| crystal | functional | spin-spiral stabilization energy relative to the most stable collinear configuration [meV per magnetic atom] | fraction of the spin-twist energy cost canceled by competing exchange interactions [%] | angle away from parallel or antiparallel alignment for the spiral's nearest rotating spins [degrees] | spin-spiral rotation angle per unit length [° per nm] |
|---|---|---|---|---|---|
| MnNiNd2O6 double perovskite | r²SCAN+U | 0.0 | 25 | 0.00 | 0 |